Computed values

PBEsol gives a TiPdGe(10-10) slab [P-62m] (9.5 Å slab) a mean distance to the nearest neighbour of 2.534 Å, a distance between the film's outermost nuclei of 8.155 Å and a shortest distance between two atoms of 2.417 Å. r²SCAN predicts that a rock-salt LiBr(001) slab [Fm-3m] (13.8 Å slab) has a mean distance to the nearest neighbour of 2.675 Å, a distance between the film's outermost nuclei of 11.08 Å and a shortest distance between two atoms of 2.594 Å.